Computed values

1. tetragonal Al3Zr (zirconium trialuminide) [I4/mmm, #139], Al_Zr-V_Zr pair, D0_23 structure: r²SCAN (remark: not checked against measurements; a lower path may exist; an unusually large prefactor, for which the harmonic approximation is untested) Vineyard attempt frequency along c 2800 THz